First-principles data

Formula  Case  Method  Remark  Enthalpy of mixing from the two-dimensional end members TiVO4 and HfVO4 of the same structure type [meV atom⁻¹]
HfTiV2O8  freestanding sheet  RPBE  doubtful: the cell and its end members may not have kept one structure  10.81